Q: What does HSE06-D3(BJ)//r²SCAN+rVV10 give for the etch step (*O)2(*SiH)SiH + HCl(g) → (*O)(*SiH)SiHCl + *OH (HCl breaking the Si-O back bond; O inserted in two of its back bonds) on Si(100)-(2×1), with one H on each dimer atom (1.18 nm² cell) (remark: not checked against measurements)?
A: The energy change on adsorption of the intact reactant (negative if bound) is -0.31 eV and the relative energy of the product (separated reactants = 0) is -0.14 eV.